Task: estimate the r2SCAN+rVV10 result for P-3m1 Co2AlSi2(11-20) on Pnma Ca3AsN(100).
Answer: minimum atom–atom distance between film and substrate 1.89 Å and interface dipole potential 3.29 eV

Task: estimate the r2SCAN+rVV10 result for Pnma SrCaSn(100) covered by Fm-3m Pt(100), coincidence cell 3.
Answer: minimum atom–atom distance between film and substrate 2.63 Å and interface dipole potential 4.03 eV

Q: What does r2SCAN+rVV10 with HSE06 band edges give for Fm-3m CaF2(110) grown on P2/c GdTaO4(010), coincidence cell 2 (remark: 4f levels left out)?
A: The Ev(film) - Ev(substrate) is -1.54 eV and the Ec(film) - Ec(substrate) is 2.35 eV.

Q: What does r2SCAN+rVV10 with HSE06 band edges give for I-42m Cu2HgSiTe4(001) grown on Pm-3m BaSnO3(100)?
A: The Ev(film) - Ev(substrate) is 1.72 eV and the Ec(film) - Ec(substrate) is -0.174 eV.

Q: What does r2SCAN+rVV10 give for R-3c Ba3W2O9(11-23) covered by P-43m Cu3NbS4(100), coincidence cell 2?
A: The work per unit area to separate the interface into two free surfaces is 0.499 J m⁻², the minimum atom–atom distance between film and substrate is 1.86 Å and the interface dipole potential is 1.02 eV.

Q: What does r2SCAN+rVV10 with HSE06 band edges give for Fd-3m LaMg2(110) on P-4m2 CdZnTe2(112) [zincblende (110)] (remark: this method failed a lab check: a barrier's change between two metals on one substrate)?
A: The electron Schottky barrier is 0.366 eV and the hole Schottky barrier is 1.16 eV.

Q: What does r2SCAN+rVV10 give for I-42d CuInS2(110) covered by Ibam SiS2(010)?
A: The work per unit area to separate the interface into two free surfaces is 0.160 J m⁻², the minimum atom–atom distance between film and substrate is 3.28 Å and the interface dipole potential is -0.263 eV.

Task: estimate the r2SCAN+rVV10 result for Pca21 ZrO2(110) covered by Fm-3m SrS(100).
Answer: work per unit area to separate the interface into two free surfaces 0.877 J m⁻², minimum atom–atom distance between film and substrate 2.46 Å and interface dipole potential -0.370 eV

Task: estimate the r2SCAN+rVV10 with HSE06 band edges result for Cc Cu2SiSe3(010) on P-4m2 AlInP2(112) [zincblende (110)].
Answer: Ev(film) - Ev(substrate) 0.733 eV and Ec(film) - Ec(substrate) -0.0405 eV

Q: What does r2SCAN+rVV10 with HSE06 band edges give for an Im-3m K(111) contact to P63/mmc Na3As(0001) (remark: this method failed a lab check: a barrier's change between two metals on one substrate)?
A: The electron Schottky barrier is -0.365 eV and the hole Schottky barrier is 1.08 eV.

Q: What does r2SCAN+rVV10 with HSE06 band edges give for the Sc(0001)–1L MoS2 interface (remark: the sheet didn't stay whole; this method failed a lab check: a barrier's change between two contacts, against spectra)?
A: The electron Schottky barrier is 0.671 eV and the hole Schottky barrier is 1.41 eV.

Q: What does r2SCAN+rVV10 with HSE06 band edges give for a Pm-3m NiAl(110) contact to Pnnm OsAs2(001) (remark: this method failed a lab check: a barrier's change between two metals on one substrate)?
A: The electron Schottky barrier is 0.914 eV and the hole Schottky barrier is 0.340 eV.

Task: estimate the r2SCAN+rVV10 result for Fm-3m CsF(110) covered by Fm-3m Al(110), coincidence cell 4.
Answer: minimum atom–atom distance between film and substrate 1.78 Å and interface dipole potential 3.61 eV

Task: estimate the r2SCAN+rVV10 with HSE06 band edges result for the Sb(0001)–1L PtS2 interface (remark: this method failed a lab check: a barrier's change between two contacts, against spectra).
Answer: electron Schottky barrier 0.429 eV and hole Schottky barrier 2.22 eV

Task: estimate the r2SCAN result for Ca2Hg(010) (Pnma, orthorhombic).
Answer: electron work function 2.82 eV

Q: What does r2SCAN+rVV10 with HSE06 band edges give for Fm-3m LiBr(100) grown on Fm-3m MgSe(100)?
A: The Ev(film) - Ev(substrate) is -2.16 eV and the Ec(film) - Ec(substrate) is 1.44 eV.